DFT results

| crystal | symmetry | system | functional | remark | result |
|---|---|---|---|---|---|
| ordered Mg$_{0.5}$Cd$_{0.5}$S | - | (010) thin film, thickness ≈ 13 Å | MS1 | - | electron affinity χ 3.69 eV |
| TcNa$_{2}$I$_{6}$ | No. 148 | substitutional Se impurity at the I site, 1-in-24 replacement | PET-OMAD-S (machine-learned potential) | doubtful: it includes the strain energy of another functional's geometry | ΔE$_{sub}$ 0.36 eV |
| Cr4NiGaS8 | I-4m2 | - | PBEsol | - | average DOS within approximately ±0.4 eV of the Fermi level 0.440 states/eV per atom; spin polarization near E$_{F}$ 57.39 %; largest atomic spin magnetic moment 2.587 μB |
| Ga$_{3}$Ir$_{2}$Ba | No. 63 | substitutional In impurity at the Ga site (6-fold site), 1-in-12 replacement | MS-B86bl | doubtful: it includes the strain energy of another functional's geometry | ΔE$_{sub}$ 0.79 eV |
| (110)-oriented KO surface | No. 64 | thickness t = 7.2 Å | HSE06 | - | surface energy σ 0.36 J m⁻² |
| SnY$_{4}$PTe$_{2}$ | No. 10 | neutral Sn vacancy, supercell size: 32 atoms | r2SCAN+SOC | - | average DOS within approximately ±0.4 eV of the Fermi level 0.380 states/eV per atom |
| Hg$_{2}$GeSiAs$_{4}$ | No. 82 | substitutional Ag impurity at the Hg site (site 1 of 2), 1-in-8 replacement | HSE06 | doubtful: it includes the strain energy of another functional's geometry | ΔE$_{sub}$ 0.65 eV |
| (100)-oriented Bi$_{2}$SnBa$_{2}$ surface | No. 36 | thickness t = 9.4 Å | r2SCAN+rVV10 | - | surface energy σ 0.60 J m⁻² |
| Y$_{5}$C | No. 166 | neutral C vacancy, supercell size: 24 atoms | LDA | - | average DOS within approximately ±0.4 eV of the Fermi level 1.377 states/eV per atom |
| Ir | - | (0001) thin film, t ≈ 13 Å, outermost Ir atoms replaced with Ru | r2SCAN | - | WF 5.09 eV |
| Ni$_{3}$La$_{4}$Sb$_{8}$ | No. 42 | substitutional Pb impurity at the Sb site (site 3 of 3), 1-in-16 replacement | r2SCAN+SOC | - | average DOS within approximately ±0.4 eV of the Fermi level 0.543 states/eV per atom |
| AlIn$_{3}$As$_{2}$Sb$_{2}$ | No. 160 | substitutional Ga impurity at the In site (next to 1 As and 3 Sb), 1-in-12 replacement | LDA | doubtful: it includes the strain energy of another functional's geometry | ΔE$_{sub}$ -0.24 eV |